hexagonal La2O3 [P-3m1], Hf on La's site next to interstitial H, charge +2, on the O site with 4 La at 2.37 to 2.45 Å by DFT (r2SCAN) (remark: such values missed their lab check, which had only other elements) → initial-state shift in La 3d core-electron binding energy (ΔCEBE) from its perfect-crystal value, for a single atom 2.8 Å from the defect center 0.40 eV, initial-state La 3d core-level binding-energy shift relative to the perfect crystal (single atom 3.2 Å from the defect center, lower value of the 2 inequivalent sites at that distance) 0.26 eV, initial-state chemical shift of the lanthanum 3d binding energy, referenced to the perfect lattice, for the atom with the higher value of 2 distinct kinds lying 3.2 Å from the centre of the defect 0.52 eV, initial-state shift in La 3d core-electron binding energy (ΔCEBE) from its perfect-crystal value, for a single atom 3.5 Å from the defect center 0.20 eV, initial-state shift in La 3d core-electron binding energy (ΔCEBE) from its perfect-crystal value, for a single atom 3.8 Å from the defect center 0.22 eV